Computed values

AlAgIrNb [#131] was studied in OFR2, where its power reflection coefficient at 589 nm equals 47.59 %, its n(589 nm) equals 3.235, its extinction coefficient κ (λ = 589 nm) equals 2.599, its n(193 nm) equals 1.736 and its extinction coefficient κ (λ = 193 nm) equals 2.505.